Computed values

| Formula | Symmetry | Case | Functional | Remark | Result |
|---|---|---|---|---|---|
| Si–O bond cleavage in Si(OSiH₃)F₂-OSiH₃ (a cluster model of SiO₂) by HF₂⁻ in aqueous solution | - | no extra explicit H2O, [etchant] = 1 M, associative mechanism | ωB97M-V/SMD//B3LYP-D4 | this method missed its lab check; with so few waters the barrier may be far off | free energy of activation ΔG_act (25 °C, max. rise from reactants or any prior minimum) 67.9 kJ/mol; per-bond log10 TST rate (rate in s⁻¹) for 1 M etchant at T = 25 °C 0.9; per-bond log_10(k_TST/L mol⁻¹ s⁻¹) at 25 °C in the dilute limit 3.3 |
| antiparallel GaSe-type InS/SnSe₂ heterobilayer (InS on top) in AbC/AccA stacking | - | site order bottom to top, uppercase = anion, coherently strained layers | rev-vdW-DF2 | not checked against measurements; sensitive to the choice of valence shells | vertical distance between the nearest atomic planes of adjacent layers 3.009 angstrom |
| amorphous Ga-Zn oxide (Ga:Zn = 2:1) | - | O atom (bonded to 3 Ga; 3.70 Å from the defect) at an O vacancy holding one H (charge -1; as H on metal; the missing O was bonded to 2 Ga and 1 Zn; nearest metals Ga at 1.6 Å, Zn at 1.8 Å, Ga at 3.1 Å, Zn at 3.4 Å and Ga at 3.5 Å) | HSE06 on r2SCAN geometries | such values missed their lab check; a learned potential made the glass; metals trap two of the electrons | C_Q(¹⁷O) 5.17 MHz |
| the gas-phase oxidative addition Co(CO)3 + Cl2 → CoCl2(CO)3 | - | - | collision theory for hard spheres 5 Å across | not checked against measurements; no saddle was found, and the real rate may be far lower; may be far slower at low pressure | upper bound on log10(k∞/cm³ molecule⁻¹ s⁻¹) at 100 °C -9.5; upper bound on log10(k∞/cm³ molecule⁻¹ s⁻¹) at 200 °C -9.4; upper bound on log10(k∞/cm³ molecule⁻¹ s⁻¹) at 300 °C -9.4; upper bound on log10(k∞/cm³ molecule⁻¹ s⁻¹) at 400 °C -9.4 |
| diamond cubic Si | Fd3̄m | Sn–Au defect pair (Sn_Si–Au_Si), net spin moment: 2 μB for charge +1, 1 μB for charge 0 | DD-r2SCAN + one-dimensional multiphonon theory with HSE06 coupling | the spin is unsure; the carrier changes its orbital on the way; from an extrapolated curve; such values missed their lab check badly, and real capture can be far faster | hole capture cross-section σp at 300 K via direct multiphonon emission, defect charge q = 0 before capture 4.1e-15 cm² |
| non-crystalline InGaZnO₄ formed by cooling at 3 kelvin per picosecond | - | Zn atom (bonded to 3 O and 1 H; to 4 O without the defect; 1.79 Å from the defect) at an O vacancy holding one H (charge +1; as H on metal; the missing O was bonded to 1 In, 1 Ga and 1 Zn; nearest metals Ga at 1.9 Å, Zn at 1.9 Å, In at 2.2 Å, Ga at 3.5 Å and Ga at 3.5 Å) | r2SCAN meta-GGA | such values missed their lab check; a learned potential made the glass | ⁶⁷Zn quadrupolar coupling constant C_Q 18.7 MHz; electric-field-gradient (EFG) asymmetry η 0.69 |
| adsorbed COOH on Ru(101̄5) bearing 1.2 preadsorbed 2,3-dimethylbutadiene (dmbd) molecules per nm² | - | 1.69 nm² cell, dmbd: 2,3-dimethylbutadiene | optB88-vdW//rev-vdW-DF2 | the same calculation in rev-vdW-DF2 missed its lab check on clean surfaces | reaction energy to form it from the gases H₂O, CH₄ and H₂ 0.62 eV |
| bixbyite In2O3 | Ia-3 | Sn on In's site next to a vacancy of In, on the In site with 6 O neighbours at a mean 2.18 Å and the In site with 6 O neighbours at a mean 2.19 Å, net spin 1 μB at charge -1 and 0 μB at charge -2, in a metastable form at charge -2 | r2SCAN meta-GGA | one charge is never the lowest (negative U); such barriers missed their lab check, and real ones can be far lower | classical electron trapping barrier from configuration-coordinate potential energy curves, defect charge -1 before capture 0.00 eV; electron capture barrier from Marcus theory (initial charge state -1) 0.00 eV |
| a free-standing (100) film of 6 cation layers cut from rutile (P42/mnm) SnO2 | - | 2×1 cell, with 3 HF taken up on each face per 30 Å² cell | LDA on r2SCAN+rVV10 geometries | not checked against measurements; some molecules are loosely bound and turn easily; sensitive to the arrangement of H | abs. face-to-face vacuum-level offset 0.00 eV |
| Ru-site Bi in amorphous Ru₇₂B₂₈ | - | arithmetic mean over sites | PBEsol on r2SCAN geometries | not checked against measurements; a learned potential made the glass; some hops differ from the host atom's; sites were chosen for an easy hop of the host's atom | E_bind to an adjacent Ru vacancy (> 0 for attraction) 0.96 eV |
| 4H-SiC | P63mc | As on Si's site next to interstitial H, on the quasi-cubic site of Si, net spin 1 μB at charge +1 and 0 μB at charge 0, in a metastable form at charge 0 | DD-r2SCAN | one charge is never the lowest (negative U); such barriers missed their lab check, and real ones can be far lower | classical electron trapping barrier from configuration-coordinate potential energy curves, defect charge +1 before capture 1.10 eV; electron capture barrier from Marcus theory (initial charge state +1) 0.74 eV; height of the crossing point above the initial-state minimum in the configuration coordinate diagram, hole capture at q = 0 0.40 eV; Marcus barrier for hole capture in charge state 0 0.32 eV |
| hexagonal La2O3 | P-3m1 | Si on La's site next to a vacancy of O, charge 0, spin 1/2, on the O site with 4 La at a mean 2.39 Å, about Cs symmetry, nucleus: La with 7 O at 2.36 to 2.77 Å, 3.99 Å from the atom with the most spin, mean of 2 alike | HSE06 hybrid DFT | hardly checked against measurements for such a metal; this charge is never the stable one; the orbital term is left out, and may be large; the isotropic part lacks core polarization | A_iso(¹³⁹La) 6.81 MHz; axial component T of the ¹³⁹La A-tensor (A∥ = a_iso + 2T) 0.24 MHz |
| O vacancy near the interface of SiO₂ on the polar faces of 4H-SiC | - | 2.6 Å into the amorphous SiO2 from interface 2, the C face, (000-1), of 4H-SiC against SiO2, total charge 0, reaction: Si-Si + H2O → Si-OH + H-Si | HISS | one path at one site in one model; an end point may not be fully relaxed; the reactants have a lower arrangement; not checked against measurements | reaction energy (negative = exothermic) -2.51 eV |
| non-crystalline In-Zn oxide of metal composition In:Zn = 1:3 | - | interstitial H (charge 0; as H on metal; nearest metals Zn at 1.8 Å, Zn at 2.0 Å, In at 2.3 Å, In at 3.0 Å and Zn at 3.1 Å) | HSE06 hybrid DFT | not checked against measurements; a learned potential made the glass; the structure isn't a minimum in HSE06 | energy above the mean of the adjacent charge states, positive if this form is never stable, only the hydride counted at -1 2.36 eV |
| non-crystalline In-Zn oxide of metal composition In:Zn = 2:1 | - | O atom (bonded to 4 In at 2.13 to 2.41 Å) (the lower in coupling of 2 such), sample 7, generated by quenching, no defect introduced | HSE06 on r2SCAN geometries | such values missed their lab check; a learned potential made the glass | C_Q(¹⁷O) 1.21 MHz |
| gas-phase dissociation AlCl2(iPr-amd)⁻ → AlCl(iPr-amd) + Cl⁻ | - | iPr-amd: N,N'-diisopropylacetamidinato | ωB97M-V//ωB97X-D3(BJ) | not checked against measurements; the ion is at best metastable; a dipole-bound anion wouldn't show in this basis | dissociation energy at 0 K 1.86 eV |
| hydroxylated (1̄11)-oriented monoclinic HfO₂ surface with 2.3 × 10¹⁴ terminal and 2.3 × 10¹⁴ bridging OH per cm² | - | band of the antisymmetric Mo-F stretch of F bonded to Mo (one mode per cell) at the reacting site after the step O-H* + MoF6 → O-MoF5* + HF, supercell cross-section 1.3 nm² | rev-vdW-DF2 | other bonds also changed, which the equation doesn't show; the product may have lower forms | average bond length for the stretching mode 1.855 angstrom |
| (101) surface of α-cristobalite SiO₂ with 4.9 fluorine atoms per square nanometer | - | etch step (*O)2SiF2 + CF3(g) → (*O)SiF2• + *OCF3 (CF3• breaking the Si-O back bond, from the O side; once the site has reacted with 1 HF), supercell cross-section 1.63 nm² | rev-vdW-DF2//r2SCAN+rVV10 | r2SCAN+rVV10 missed its lab check on barriers; a lower path may exist; other bonds change too; semilocal DFT tends to lower or remove radicals' barriers | intrinsic activation barrier (referenced to the adsorbed reactants) 2.46 eV; barrier height relative to the separated reactants 2.30 eV; Ea,rev 2.32 eV; effective barrier (largest energy rise from an earlier to a later state along the pathway) 2.46 eV |
| atomic N adsorbed on a free monolayer of MoSe₂ | - | adsorbate surface density 0.66 × 10¹⁸ m⁻² | r2SCAN+rVV10 | at best metastable, as a reacted form is lower in r2SCAN+rVV10 | surface deformation energy 0.66 eV; interaction energy of the deformed adsorbate and surface -2.54 eV; ΔEc,nl on adsorption (nonlocal dispersion term) -0.15 eV; ΔE_ZPE on adsorption 0.11 eV; top harmonic vibrational wavenumber of the adsorbate 712 cm^-1 |
| gaseous GeCl3(NCO) | - | name: trichloro(isocyanato)germane | G0W0@ωB97X-D3(BJ)//ωB97X-D3(BJ) | not checked against measurements | ionisation energy of occupied level 11, counted from the highest, degenerate levels grouped 20.4 eV; ionisation energy of occupied level 12, counted from the highest, degenerate levels grouped 25.7 eV; ionisation energy of occupied level 13, counted from the highest, degenerate levels grouped 26.9 eV; ionisation energy of occupied level 14, counted from the highest, degenerate levels grouped 29.6 eV; ionisation energy of occupied level 15, counted from the highest, degenerate levels grouped 34.7 eV |
| baddeleyite (ZrO₂) | - | substitutional Pb on the Zr site, charge -1, spin 1/2, about C1 symmetry, nucleus: O with 2 Zr at 2.00 to 2.10 Å and 1 Pb at 2.19 Å, 2.19 Å from the atom with the most spin | PBEsol on HSE06 geometries | this charge is never the stable one | ¹⁷O isotropic hyperfine coupling constant -50.0 MHz; anisotropic ¹⁷O hyperfine coupling constant b (A∥ = a + 2b) -13.5 MHz; ¹⁷O quadrupole coupling constant -2.68 MHz; atomic spin population (Voronoi partitioning) 0.089 electrons |
| Zr₂Al₂O₇ glass | - | reaction Al-O + H2 → Al-H + H-O of one molecule with one Al-O bond, at a representative 1.73 Å Al–O bond, with the attacked Al coordinated by 4 O, and the leaving O by 2 Al and 1 Zr at 117° and 130° to that bond | rev-vdW-DF2 on r2SCAN+rVV10 geometries | the same calculation in r2SCAN+rVV10 missed its lab check on reaction energies; a learned potential made the glass; the search is unsure in glasses with a metal; the attacked bond doesn't fully break | net reaction energy E_rxn (reference: molecule in vacuum and empty glass matrix, negative values favorable) 1.21 eV |
| HfZrO₄ | Pc | W–Al defect pair (W_Hf–Al_Hf), alloy with ordered site occupancies, energetically preferred defect structure taken separately for each charge | r2SCAN meta-GGA | not checked against measurements | charge-state transition level (0/-) referenced to the VBM 3.17 eV; pressure coefficient of ε(0/-1) − EV 11 meV/GPa; pressure derivative of the (0/-1) level depth below the conduction-band minimum 2 meV/GPa |
| gas-phase protolysis of the rhodium amidinate Rh(Me-amd)(CO)₂ by PH₃ to give Rh(PH₂)(CO)₂ + HMe-amd | - | HMe-amd: N,N'-dimethylacetamidine, Me-amd: N,N'-dimethylacetamidinate | transition-state theory with Eckart tunneling on ωB97M-V//ωB97X-D3(BJ) | this method missed its lab check on rates | log10 of the high-pressure-limit rate constant (cm³ molecule⁻¹ s⁻¹) at 100 °C -20.0; log10 of the high-pressure-limit rate constant (cm³ molecule⁻¹ s⁻¹) at 200 °C -18.6; log10 of the high-pressure-limit rate constant (cm³ molecule⁻¹ s⁻¹) at 300 °C -17.8; log10 of the high-pressure-limit rate constant (cm³ molecule⁻¹ s⁻¹) at 400 °C -17.1 |